First-principles data

- amorphous InGaZnO4 (cooled at 270 K/ps), Zn atom (bonded to 4 O at 1.88 to 2.17 Å), defect-free, quenched sample 1: LAK on r2SCAN geometries (remark: such values missed their lab check; a learned potential made the glass; the sign means little, as η is near 1) ⁶⁷Zn quadrupole coupling C_Q (eQV_zz/h) 39.4 MHz